Calculated properties

When the point defect V_Cu[0] in Cr1 Cu1 Pt6 in Fm3̄m (calculated in a cell of 32 atoms) is calculated with AM05, the density of states within about 0.4 eV of the Fermi level is 1.140 states/eV per atom, the spin polarisation near the Fermi level is 20.17 % and the largest spin moment on one atom is 2.559 μB.

We ran GGA-PBEsol on the point defect Ag_Pd (site 1 of 4) in Hf2 Pd9 Sn1 in P4/mmm (1-in-18 replacement) and found that its density of states within about 0.4 eV of the Fermi level is 0.250 states/eV per atom.

When the point defect As_P (site 4 of 4) in P4 Zr7 in P1̄ (1-in-16 replacement) is calculated with r²SCAN+D3(BJ), the density of states within about 0.4 eV of the Fermi level is 0.609 states/eV per atom.

We ran HSE03 on the point defect v_W[0] in Mo4 V3 W1 in P4/mmm (calculated in a cell of 32 atoms) and found that its density of states within about 0.4 eV of the Fermi level is 0.638 states/eV per atom.